r2SCAN+U shifted to the HSE06 gap predicts that the rubidium lutetium nickel oxide RbLuNiO3 (Cmcm) has a refractive index at 589 nm (along a) of 1.90, a refractive index at 589 nm (along b) of 1.80 and a refractive index at 589 nm (along c) of 1.94.

r2SCAN shifted to the HSE06 gap predicts that the ytterbium rhenium oxide YbReO3 (Pnma) has a refractive index at 589 nm (along a) of 1.83, a refractive index at 589 nm (along b) of 1.59 and a refractive index at 589 nm (along c) of 1.46.

r2SCAN+U shifted to the HSE06 gap gives Li2FeVP2O10H2 (P-1) a refractive index at 589 nm (at 28° from b) of 1.80, a refractive index at 589 nm (at 28° from a) of 1.83 and a refractive index at 589 nm (at 34° from c) of 1.85.

r2SCAN+U shifted to the HSE06 gap gives the rubidium lead cerium chloride RbPb2CeCl8 (P2/m) a refractive index at 589 nm (at 36° from c) of 1.71, a refractive index at 589 nm (at 36° from a) of 1.75 and a refractive index at 589 nm (along b) of 1.77.

r2SCAN+rVV10 shifted to the HSE06 gap gives TiNbO5H (Pnma) a refractive index at 589 nm (along a) of 2.07, a refractive index at 589 nm (along b) of 2.02 and a refractive index at 589 nm (along c) of 2.11.

r2SCAN shifted to the HSE06 gap predicts that Cs2PtC4N4Br2 (C2/c) has a refractive index at 589 nm (at 6° from a) of 1.74, a refractive index at 589 nm (nearly perpendicular to the ab plane) of 1.82 and a refractive index at 589 nm (along b) of 1.90.

r2SCAN+rVV10 shifted to the HSE06 gap gives CmBr2 (P63/mmc) a refractive index at 589 nm (across c) of 2.65 and a refractive index at 589 nm (along c) of 2.15.

r2SCAN shifted to the HSE06 gap predicts that AgC2N5 (P21/c) has a refractive index at 589 nm (nearly perpendicular to the ab plane) of 1.67, a refractive index at 589 nm (along b) of 1.85 and a refractive index at 589 nm (at 5° from a) of 2.23.

r2SCAN+rVV10 shifted to the HSE06 gap gives Ba2CaS3 (Immm) a refractive index at 589 nm (along a) of 2.21, a refractive index at 589 nm (along b) of 2.21 and a refractive index at 589 nm (along c) of 2.22.

r2SCAN+U+rVV10 shifted to the HSE06 gap gives the rubidium lithium iron chloride RbLiFe2Cl8 (C2/m) a refractive index at 589 nm (at 16° from a) of 1.80, a refractive index at 589 nm (along b) of 1.81 and a refractive index at 589 nm (at 26° from c) of 1.83.

r2SCAN+rVV10 shifted to the HSE06 gap predicts that C22H24CdCl2N8O2S2 (P-1) has a refractive index at 589 nm (at 3° from a) of 1.61, a refractive index at 589 nm (at 36° from b) of 1.95 and a refractive index at 589 nm (at 42° from c) of 2.09.

r2SCAN shifted to the HSE06 gap+SOC predicts that the lithium scandium neptunium oxide Li2ScNpO6 (R3) has a refractive index at 589 nm (across c) of 2.29 and a refractive index at 589 nm (along c) of 2.28.